DFT results

Within RPBE, adsorbed methanol (MeOH) on the bare (110) facet of IrO$_2$ (associative (non-dissociative) adsorption at 0.83 nm⁻²) (remark: the thin slab distorts) is found to have a shortest O-Ir bond length between adsorbate and surface of 2.14 Å.
Within rev-vdW-DF2, CH$_3$O adsorbed on F-precovered Ir(211) with 12.8 F atoms per nm² (A = 1.09 nm²) (remark: the layer rearranges into a higher form than its reference, and a lower one may exist) is found to have a minimum adsorbate–surface O–Ir distance of 2.02 Å, a length of the C–H bond in the adsorbed state of 1.10 Å and a length of the C–O bond in the adsorbed state of 1.45 Å.